| crystal | space group | case | method | result |
|---|---|---|---|---|
| AlZnAgF6 | P-31c, trigonal | conduction-band electrons | r²SCAN with spin–orbit coupling | S (300 K, doping 1e+18 cm⁻³) -412 μV/K; S (300 K, doping 1e+19 cm⁻³) -220 μV/K; S (300 K, doping 1e+20 cm⁻³) -71 μV/K |
| SnCa4Se5 | C2/m, monoclinic | mobile holes (h⁺) | r²SCAN with spin–orbit coupling | maximum power factor divided by relaxation time at room temperature 7.9 ×10¹⁰ W/(m K² s); maximum power factor divided by relaxation time at 600 K 15 ×10¹⁰ W/(m K² s); maximum power factor divided by relaxation time at 900 K 17 ×10¹⁰ W/(m K² s) |